melt-quenched amorphous InGaZnO4 (quench rate 270 K/ps), O atom (neighbours Ga at 1.86 Å (which has 5 O), Ga at 1.86 Å (3 O), Ga at 2.16 Å (5 O); 3.13 Å from the defect) at an O vacancy (charge 0; the missing O was bonded to 1 In and 2 Ga; nearest metals Ga at 1.4 Å, Ga at 1.5 Å, In at 2.3 Å, In at 3.3 Å and In at 3.7 Å) by HSE06 ΔSCF on r²SCAN geometries (remark: not checked against measurements; a learned potential made the glass; includes a lasting rearrangement of the glass) => core-level O 1s binding-energy shift (relative to its element's mean in the defect-free film) 0.18 eV